When a Hf atom (bonded to 5 O at 2.02 to 2.13 Å and 1 N at 2.19 Å; 2.3 Å into the amorphous HfO2 from the electrode's outer plane) in a stack of amorphous HfO2 sandwiched between TiN(001) electrodes is calculated with r2SCAN ΔSCF (remark: atoms' shifts narrowly missed their lab check; one small model of the interface; the stack has a lower, rebuilt form; a final state screened by an electron from the metal, up to 1 eV under the poorly screened one; the oxide's binding energies are probably too high), the Hf 4f chemical shift with respect to HfF4 vapour (solid's binding energy from the Fermi level, vapour's from the vacuum level) is -9.03 eV.
When a Hf atom (bonded to 5 O at 2.05 to 2.30 Å and 2 Mo at 3.13 to 3.42 Å; 2.8 Å into the monoclinic HfO2(010) from the electrode's outer plane) in a stack of monoclinic HfO2(010) between Mo(110) electrodes is calculated with r2SCAN ΔSCF (remark: atoms' shifts narrowly missed their lab check; one small model of the interface; a final state screened by an electron from the metal, up to 1 eV under the poorly screened one; the oxide's binding energies are probably too high), the Hf 4f chemical shift with respect to HfF4 vapour (solid's binding energy from the Fermi level, vapour's from the vacuum level) is -9.13 eV.
When a Hf atom (bonded to 6 O at 1.98 to 2.17 Å; 3.4 Å into the monoclinic HfO2(001) from the electrode's outer plane) in a stack of monoclinic HfO2(001) between TaC(001) electrodes is calculated with r2SCAN ΔSCF (remark: atoms' shifts narrowly missed their lab check; one small model of the interface; a final state screened by an electron from the metal, up to 1 eV under the poorly screened one; the oxide's binding energies are probably too high), the Hf 4f chemical shift with respect to HfF4 vapour (solid's binding energy from the Fermi level, vapour's from the vacuum level) is -8.41 eV.